First-principles data

Q: What does DD-RSH-CAM with spin-orbit coupling give for AgZnGaTe3 (#20)?
A: The calculated bandgap energy is 1.53 eV.

Q: What does r2SCAN give for the (10-13) surface of Ti9O2N4 (P-3c1)?
A: The E_surf is 2.29 J m-2.

Task: estimate the r2SCAN result for the (11-20) face of Nb2W3Mo2 (#166).
Answer: E_surf 3.09 J m-2

Task: estimate the r2SCAN+rVV10 result for Pb2HgO2I2 (#12).
Answer: enthalpy of formation -0.90 eV/atom

Task: estimate the r2SCAN+rVV10 result for Ta2Te (#129).
Answer: calculated bandgap energy 0.00 eV

Q: What does r2SCAN give for CuNbO3 (#12)?
A: The enthalpy of formation is -2.15 eV/atom.

Q: What does r2SCAN give for MgZrAl2 (P4/mmm)?
A: The shear modulus is 75 GPa and the E is 178 GPa.

Task: estimate the HSE06 result for FeSbTe (#14).
Answer: calculated direct band gap 1.06 eV